Calculated properties

1. methylated amorphous SiO2 (a model of SiOCH), with 2.8 Si-CH3 and 1.4 OH per nm², reaction O-H* + Si2Cl6 → O-SiCl3* + SiHCl3, 1.45 nm² cell, gas at 10 Pa: transition-state theory on optB88-vdW//r2SCAN+rVV10 (remark: r2SCAN+rVV10 missed its lab check on sticking probabilities; one patch of a glass that a learned potential made; the slab may have a lower form; with estimated vibrations) log10 of the rate constant of the reaction from the adsorbed state in s⁻¹ (250 °C) -3.3